First-principles data

SiMe3(NHSiMe3) adsorbed on bare monoclinic HfO2(-111), coverage 0.76 per nm², reacted: split into SiC3H9 (on O) and SiC3H10N (on Hf), 1 Si-N bond opened by HSE06-D3//r2SCAN+rVV10 (remark: not checked against measurements; other products may be lower) -> reactive adsorption energy from the gas (negative if exothermic) -2.68 eV